LaCoGe2 (131) (space group No. 63) by r2SCAN meta-GGA (remark: on (131), O next to La, H to Ge and La) -> dissociation barrier of adsorbed H2O (r2SCAN) 0.44 eV, E_TS for H2O dissociation in r2SCAN -0.331 eV